When 2L-InS is calculated with r2SCAN+rVV10 (remark: this method failed a lab check: work of separation), the energy per unit area required to separate the layers is 0.244 J/m2. When Au(111) on PaN(100) is calculated with r2SCAN+rVV10, the work per unit area to separate the interface into two free surfaces is 2.72 J/m2, the minimum distance across the interface d_min is 3.00 Å and the ΔΦ (Au relative to PaN) is 2.61 eV. We ran r2SCAN+rVV10 on Hf(0001) on AgCd2GaS4(110) (remark: this method failed a lab check: work of separation) and found that its work per unit area to separate the interface into two free surfaces is 2.47 J/m2. When the interface of CdxZn1−xO (x = 0.125) with ZnO (substrate: ZnO(10−10)) is calculated with HSE06 with spin–orbit coupling (remark: this method failed a lab check: barrier for holes), the VBO (Cd0.125Zn0.875O relative to ZnO) is 0.0539 eV.